Simulation summary

When Cl in place of one Si atom 1.5 Å below the Si-terminated IrSi(011) surface (axes b < a < c) is calculated with r2SCAN+rVV10 on rescaled rev-vdW-DF2 geometries (remark: the same calculation in rev-vdW-DF2 missed its lab check on pure metals; metastable, as the impurity lies over 1 eV lower away from the site), the energy to replace one silicon atom with chlorine, referred to gaseous HCl less half a molecule of H2 and to solid silicon is 4.32 eV.

When [CrCl2(OH)(H2O)3] in water (octahedral, S = 3/2) is calculated with ωB97M-V/SMD//B3LYP-D4 with no outer waters, the HOMO level is -9.895 eV, the LUMO level (possibly a diffuse orbital) is 0.029 eV, the gas-to-solution transfer energy (continuum solvent model) is -155.6 kJ mol⁻¹ and the μ is 8.97 D.